First-principles data

r2SCAN+rVV10 gives O₆Pb₂SnTi (R3m) an average electron effective mass of 0.99 m₀.
PET-OMat-S (machine-learned potential) predicts that Ga₂Ge₂LiMg (P3m1) has a formation enthalpy of -0.14 eV per atom.
SevenNet-0 (machine-learned potential) predicts that Hf2TiN3 (I4/mmm) has a formation enthalpy of -1.81 eV per atom.
EAM (force field) gives Al₂Ni (P3̄m1) (-0.8% uniaxial strain along [0001]) a min. optical phonon freq. at Γ (imag. as negative) of 158.7 1/cm.
GGA-PBEsol gives BiVO4 (P4/nbm) (+2% biaxial strain in the (001) plane) an out-of-plane strain normal to (001) of -1.947 %.
PBE0 predicts that ordered Sn₀.₂₅Ge₀.₇₅Te (C2/m) (remark: doubtful: the k-points may have missed a band edge, or a crossing of bands) has a calculated energy gap of 0.51 eV.
MACE-MPA-0 (machine-learned potential) gives Sc3TaO7 (C2221) (+1% biaxial strain in the (001) plane) a V/N of 12.1 Å³/atom.
SevenNet-l3i5 (machine-learned potential) gives FeLaS₃ (Pm3̄m) a V/N of 18.5 Å³/atom.
HSE06@PBE predicts that ordered In₀.₅Ga₀.₅AlO₃ (R3) (+3% uniaxial strain along [11-20], other dimensions held) has a calculated energy gap of 4.46 eV.
MACE-MPA-0 (machine-learned potential) predicts that GaLa₂O₆Sc (P2₁/c) has a formation enthalpy of -3.27 eV per atom.
GGA-PBEsol predicts that MoSiC2 (P3m1) (+3% biaxial strain in the (11-20) plane) has a unit-cell edge length a of 3.153 angstrom, a unit-cell edge length c of 16.96 angstrom, a density ρ of 5.193 g/cm3, a nearest-neighbor distance averaged over all atoms of 1.938 angstrom, a minimum first-shell coordination distance d_min of Si of 1.889 angstrom and a maximum first-shell Si–neighbour separation r_max of 1.981 angstrom.
PBE0@PBE gives GeSi₅ (I4̄m2) (at 1 GPa) a calculated minimum vertical band gap of 1.736 eV.